Q: What does LAK give for a Br dopant on a S site (next to 3 Mo) in zirconium molybdenum sulfide (ZrMoS4) in No. 187 (sublattice concentration 1/16) (remark: doubtful)?
A: The DOS near EF (about ±0.4 eV) is 0.233 states/eV per atom.

Task: estimate the DFT (r2SCAN) result for GeSi2 in No. 156.
Answer: ΔHf 0.01 eV atom⁻¹

Task: estimate the PBE+D4 result for a neutral Mg vacancy (site 3 of 3) in magnesium zinc oxide (Mg5Zn2O7) in No. 12 (pure-element reservoirs, 42-atom supercell) (remark: doubtful: it includes the strain energy of another functional's geometry).
Answer: ΔEf 7.22 eV

Q: What does PBE+D3(BJ) give for BaSrAl7Ga in Cm (remark: doubtful: it includes the strain energy of another functional's geometry)?
A: The ΔHf is -0.26 eV atom⁻¹.

Task: estimate the r²SCAN+D4 result for the (11-20) surface plane of CuPt-ordered In0.5Ga0.5Sb (11.2 Å thick).
Answer: VBM depth below vacuum 4.71 eV

Task: estimate the r²SCAN+rVV10 result for neutral antisite Se on the I sublattice in SbSeI in No. 62 (pure-element reservoirs, 24-atom supercell) (remark: doubtful: it includes the strain energy of another functional's geometry).
Answer: ΔEf 1.58 eV

Q: What does DFT (PBE) give for the (100) surface plane of hafnium oxide (HfO2) in No. 12 (6.3 Å thick)?
A: The electron affinity χ is 2.47 eV.
Experimentally, HfO2 (phase not stated) has an electron affinity of 2.5 eV.

Task: estimate the vdW-DF-C09 result for an ultrathin sheet of As3Sb3Se4Te5 (remark: doubtful).
Answer: VBM depth below vacuum 4.74 eV